First-principles data

Within r²SCAN+rVV10, Ba5YO6 (space group C2/m) is found to have a V/N of 19 Å^3/atom.
brownmillerite Sr2In2O5 (space group Ima2) was studied in HSE06, where its calculated band gap equals 2.3 eV.
Within r2SCAN, KBiClF3 (space group Pbca) is found to have a formation energy per atom of -2.5 eV/atom.
Within r2SCAN, the Mg2Cu(133) surface (space group Fddd) is found to have a work function of 3.8 eV.
Within r2SCAN, Sr2Pd3In (space group R-3m) is found to have a D_calc of 7.69 g/cm3, an energy relative to the most stable decomposition products of 20 meV/atom, a cohesive energy per atom of 3.73 eV/atom and a DOS(E_F) of 0.43 per eV per atom.
RbCO2N4 (space group C2/c) was studied in HSE06, where its calculated direct gap E_g^dir equals 2.38 eV and its calculated E_g (with SOC) equals 2.38 eV.
A neutral Se monovacancy in Rh3InSnSe2 (space group R-3m) was studied in r²SCAN+rVV10 with the RPA's correction, where its formation energy of a neutral Se vacancy including the random phase approximation correction equals 2.71 eV.
Within the RPA on formation and cohesion (on r²SCAN's orbitals), La3Ga8 (space group Immm) is found to have a random-phase-approximation (RPA) formation energy of -0.69 eV/atom.
La2MoO6 (space group I41/acd) (no spin) was studied in r²SCAN+U, where its D_calc equals 5.78 g/cm3.
Within r2SCAN, BaPd5As3 (space group Cmcm) is found to have a D_calc of 8.69 g/cm3, an energy relative to the most stable decomposition products of -38 meV/atom, a cohesive energy per atom of 4.14 eV/atom and a DOS(E_F) of 0.39 per eV per atom.
Within r2SCAN, Sc2GaTe (space group C2/m) is found to have a compression modulus of 63 GPa.
SrCaSi (space group Pnma) was studied in an optimally tuned hybrid (PBE-based), where its optimally tuned α_SR equals 15.0 % and its spread Ω of the Wannier function used in the optimal tuning equals 5.09 Å².
the zinc-blende MgS(110) surface was studied in HSE06, as a correction to r²SCAN+rVV10, where its HSE06 ionisation potential (IP) equals 7.22 eV and its electron affinity χ calculated with HSE06 equals 2.63 eV.
Within r2SCAN, interstitial O in MnP-type NiSi (space group Pnma) is found to have a binding energy E_b of one inserted O atom of 0.04 eV, a change in cell volume induced by one extra oxygen atom of 10.8 Å^3 and a change in total magnetic moment of the cell on adding one O atom of 0.00 μB.
Within r²SCAN+D4, [BO2(OH)](HNO3)15(XeF2)16 (space group Cm) is found to have a V/N of 15 Å^3/atom.
the BaPd2As2(001) surface (space group I4/mmm) was studied in r2SCAN, where its γ_surf equals 0.9 J m-2.